First-principles data

At the r2SCAN+rVV10 level, Re6Te3Se8 (space group P1) shows a volume per atom of 24.8 Å³/atom.

According to r²SCAN, the BaAl2Ge2 (001) surface (space group I4/mmm, No. 139) has a specific surface energy of 0.53 J/m^2.

According to r²SCAN, TiNbPt8 (space group P4/m) has a magnetization M of 0.00 μB per atom.

According to HSE06 configuration-coordinate curves (equal parabolas), with PBE+U band edges corrected to HSE06, C incorporated into AlN has an energy barrier for hole capture of 0.581 eV.